Computed values

- TaV2Ga (space group P4/mmm): PBEsol formation energy -0.18 eV/atom
- Zr₃As (space group Pm-3n): LDA formation energy -0.50 eV/atom
- KInRuH₆ (space group P312): r²SCAN formation energy -0.19 eV/atom
- SrH₂SnO₂BrCl (space group Cm): PBEsol formation energy -1.65 eV/atom
- Rb₂Au₂SeS₃ (space group Amm2): PBEsol formation energy -0.60 eV/atom
- Li₃TaSe₄ (space group P-43m): PBEsol formation energy -0.97 eV/atom
- Mg6RhIn2 (space group P-62m): MACE-MPA-0 (machine-learned potential) formation energy -0.24 eV/atom
- La2OTeS (space group Ima2): MACE-MPA-0 (machine-learned potential) formation energy -2.48 eV/atom
- Zr₇Cr (space group Cmmm): HSE06 formation energy 0.22 eV/atom
- Mg4AuIn (space group I422): AM05+SOC (remark: doubtful: it includes the strain energy of another functional's geometry) formation energy -0.20 eV/atom
- HfRu₃B (space group Pm-3m): AM05 formation energy -0.47 eV/atom
- Rh₃CuNi₄ (space group P4/mmm): SCAN (remark: doubtful: it includes the strain energy of another functional's geometry) formation energy 0.05 eV/atom
- Ga₂NP (space group P3m1): PET-MAD-S 1.6 (machine-learned potential) formation energy -0.33 eV/atom
- ordered CdS₀.₂₅Te₀.₇₅ (space group R3m): HSE06 formation energy -0.61 eV/atom
- Sc2ZrO (space group Cmmm): r²SCAN formation energy -1.60 eV/atom
- InSbS₃ (space group C2/m): PET-OMAD-S+D3(BJ) (machine-learned potential) formation energy -0.48 eV/atom
- LaTlSe₂ (space group P6₃/mmc): r²SCAN formation energy -1.67 eV/atom
- NaPt₂Se₃ (space group R-3m): PET-OMat-S (machine-learned potential) formation energy -0.58 eV/atom
- Ga₆PSb₅ (space group P3m1): PBEsol formation energy -0.11 eV/atom
- Zn2HgAsI3 (space group Pm): r²SCAN+D3(BJ) (remark: doubtful: it includes the strain energy of another functional's geometry) formation energy -0.57 eV/atom
- CdZrZn₂ (space group P4/mmm): PBEsol formation energy -0.16 eV/atom
- TaNbAsN (space group Pmm2): PET-OMAD-S (machine-learned potential) formation energy -0.69 eV/atom
- Sr₂ZnCuO₄ (space group Amm2): r²SCAN formation energy -2.04 eV/atom
- LaNiCuSi (space group P-6m2): PET-OMat-S (machine-learned potential) formation energy -0.52 eV/atom
- MgHfN₂ (space group I4₁/amd): PET-OMAD-S (machine-learned potential) formation energy -1.61 eV/atom
- CdBe₃Se₃Te (space group R3m): r²SCAN formation energy -0.69 eV/atom
- Cu₂ZnIn₂Se₅ (space group Cm): LDA (remark: doubtful: it includes the strain energy of another functional's geometry) formation energy -0.44 eV/atom
- ZnCu2 (space group Fd-3m): PET-OMat-S (machine-learned potential) formation energy 0.03 eV/atom
- CdGaAsSe (space group R3m): PBEsol formation energy -0.41 eV/atom
- KZnSH (space group R-3m): optB88-vdW formation energy -0.80 eV/atom
- AgTlTe (space group Pnma): vdW-DF3-opt2 (remark: doubtful: it includes the strain energy of another functional's geometry) formation energy -0.18 eV/atom [experiment: formation enthalpy = -62.8 kJ/mol (298 K, EMF)]
- Ni₂Pd₇ (space group Fmmm): MACE-MPA-0 (machine-learned potential) formation energy 0.01 eV/atom